According to HISS, the (010) surface plane of AlIn₄P₂Sb₃ (Cm) (8.7 Å thick layer) has a calculated VBM–CBM gap of 1.75 eV.
According to PBEsol+DMFT, the (001) surface plane of CrNi₄ (I4/m) (3.4 Å thick layer) has a calculated VBM–CBM gap of 0.00 eV.
According to HSE12, BaGaPd (P2₁3) has a calculated VBM–CBM gap of 0.00 eV.
According to DFT-PBEsol, the (100) surface of RuIr4 (I4/m) (15.1 Å film) has a calculated VBM–CBM gap of 0.00 eV.
According to DFT (r2SCAN), the (110) surface of Mg5Ni (P4/mmm) (6.6 Å film) has a calculated VBM–CBM gap of 0.00 eV.
According to DFT (r2SCAN), SnTa (P2₁3) has a calculated VBM–CBM gap of 0.00 eV.
At the HISS level, the (0001) surface plane of Au₂PdZn₂ (R3̄m) (9.5 Å thick layer) shows a calculated VBM–CBM gap of 0.00 eV.
At the DFT (r2SCAN) level, a (101) slab of Al₂Rh₃W (~11 Å slab cut parallel to {301} of the tetragonal parent structure, with Co occupying the outermost Al sites) shows a calculated VBM–CBM gap of 0.00 eV.
At the DFT-PBEsol level, Fe₃PtZr₈ (C222) shows a calculated VBM–CBM gap of 0.00 eV.
At the HISS level, the (110) surface plane of CoFeGaRh (F4̄3m) (8.2 Å thick layer) shows a calculated VBM–CBM gap of 0.00 eV.
According to hybrid DFT (HSE06), the (100) surface plane of GaScY (P4/nmm) (8.5 Å thick layer) has a calculated VBM–CBM gap of 0.00 eV.
According to DFT-PBEsol, the (110) surface plane of BaBiHgRb (F4̄3m) (8.9 Å thick layer) has a calculated VBM–CBM gap of 0.43 eV.
At the HSE06@PBE level, a sheet of WMoSSe3 (P21/m) (1 layer) shows a calculated VBM–CBM gap of 2.07 eV.
At the hybrid DFT (HSE06) level, a (001) slab of AsMnSe (film thickness ~8 Å, plane indexed on the ordered lattice) shows a calculated VBM–CBM gap of 0.00 eV.
At the hybrid DFT (HSE06) level, SnTi₃ (Pm3̄m) shows a calculated VBM–CBM gap of 0.00 eV.
According to r2SCAN+rVV10, the (112̄0) surface plane of F₆MoZn (R3̄) (13.0 Å thick layer) (remark: doubtful: the gap is so narrow that the bands may be crossed or inverted) has a calculated VBM–CBM gap of 0.05 eV.